First-principles data

aminated monoclinic HfO2(001), with 3.8 bridging NH2 and 3.8 bridging OH per nm², reaction N-H* + ZnEt2 → N-ZnEt* + C2H6 (first ligand exchange), simulation box cross-sectional area: 1.06 nm2
functional: HSE06-D3(BJ)//r2SCAN+rVV10
calculated E$_{gap}$ (thin slab, incl. surface states, before reaction): 5.33 eV
vacuum-referenced highest occupied level of the unreacted slab: -6.71 eV
vacuum-aligned lowest empty level of the slab before the surface reaction: -1.38 eV
calculated thin-slab band gap with surface states for the activated complex: 4.29 eV
calculated gap between the highest occupied and lowest unoccupied levels of the reacted thin slab (surface states included, any gaseous product removed): 4.86 eV
top of the slab's occupied states referenced to vacuum after the step once any gaseous product has left: -6.52 eV

F-terminated Si(110) (one F per surface Si atom), etch step (*Si)(*SiF)SiF2 + H2O(g) → (*Si)SiF2(OH) + *SiHF (H2O breaking the Si-Si chain bond; once the site has reacted with 1 F2), simulation box with 1.25 nm² in-plane area
functional: HSE06-D3(BJ)//r2SCAN+rVV10
remark: its k-points omit Γ, so the gap may be too wide
calculated electronic gap of the starting thin slab model, counting surface states: 2.45 eV
vacuum-aligned HOMO level of the starting slab: -7.45 eV
LUMO level of the slab before the etch step (E$_{vac}$ = 0): -4.99 eV
calculated electronic band gap of the thin slab in the transition structure, with surface states included: 1.89 eV
calculated thin-slab energy gap with the products still on the surface, taking surface states into account: 2.47 eV

hydroxylated α-Al$_{2}$O$_{3}$(0001) (15.3 bridging OH nm⁻²), reaction O-H* + O-Al(iBu)2* → (O)2Al(iBu)* + isobutane (later ligand exchange; following O-H* + Al(iBu)3 → O-Al(iBu)2* + isobutane; the grafted Al is bonded to one O and one OH of the surface), simulation box cross-sectional area: 1.37 nm2
functional: HSE06-D3(BJ)//r2SCAN+rVV10
calculated E$_{gap}$ (thin slab, incl. surface states, before reaction): 4.54 eV
vacuum-referenced highest occupied level of the unreacted slab: -5.69 eV
vacuum-aligned lowest empty level of the slab before the surface reaction: -1.15 eV
calculated thin-slab band gap with surface states for the activated complex: 5.18 eV
calculated gap between the highest occupied and lowest unoccupied levels of the reacted thin slab (surface states included, any gaseous product removed): 4.79 eV
top of the slab's occupied states referenced to vacuum after the step once any gaseous product has left: -5.66 eV

Cl/NH-terminated β-Si$_{3}$N$_{4}$(0001) (6.0 Cl/nm², 6.0 NH/nm²), etch step (*N)2(*NH)SiCl + HCl(g) → (*N)(*NH)SiCl2 + *NH (HCl breaking the Si-N back bond (to *N)), simulation box with 1.50 nm² in-plane area
functional: HSE06-D3(BJ)//r2SCAN+rVV10
remark: one edge is a state of the slab's back; the saddle covers only a later part of the step; the saddle may be that of another motion
calculated electronic band gap of the thin slab in the transition structure, with surface states included: 4.97 eV